{"formula": "TaN(10-11) surface reaction Ta(NH2)I2* → Ta(NH2)I* + I* (ε phase, N-terminated slab)", "xc": "harmonic transition-state theory on RPBE//rev-vdW-DF2", "log10 kf(200 °C) in s⁻¹": 10.7, "log10 kf(300 °C) in s⁻¹": 11.0, "log10 kf(400 °C) in s⁻¹": 11.2, "log10 of the backward rate constant in site⁻¹ s⁻¹ at 300 °C and unit coverages": 5.9}
{"formula": "the reaction SiH2N(CH3)2* → SiHN(CH3)2* + H* on Sc/Si-terminated ScSi(010) (axes c < a < b)", "xc": "harmonic transition-state theory on rev-vdW-DF2", "remark": "this method missed its lab check on barriers; the program warned about an electronic state", "log10 kf(200 °C) in s⁻¹": 10.2, "log10 kf(300 °C) in s⁻¹": 10.5, "log10 kf(400 °C) in s⁻¹": 10.7, "log10 of the backward rate constant in site⁻¹ s⁻¹ at 300 °C and unit coverages": 8.5}
{"formula": "AlH(CH3)2* → AlH(CH3)* + CH3* on acac-precovered, Al-terminated θ-CuAl2(001) (2.2 acac/nm²)", "case": "1.83 nm² cell, acac: acetylacetonate", "xc": "harmonic transition-state theory on r²SCAN+rVV10//rev-vdW-DF2", "remark": "the same calculation in rev-vdW-DF2 missed its lab check on clean surfaces' barriers; the surface itself rearranges; the layer rearranges into a lower form than its reference; the layer has a lower arrangement that the search missed; counts from the reactant's rearranged layer", "log10 kf(200 °C) in s⁻¹": 12.1, "log10 kf(300 °C) in s⁻¹": 12.2, "log10 kf(400 °C) in s⁻¹": 12.3}
{"formula": "SiBrI2_ads → SiI2_ads + Br_ads on silicon-terminated tetragonal WSi2(112)", "xc": "harmonic transition-state theory on optB88-vdW//rev-vdW-DF2", "remark": "the same calculation in rev-vdW-DF2 missed its lab check on barriers; the saddle has no imaginary mode on a rigid slab", "log10 kf(200 °C) in s⁻¹": 11.4, "log10 kf(300 °C) in s⁻¹": 11.6, "log10 kf(400 °C) in s⁻¹": 11.7}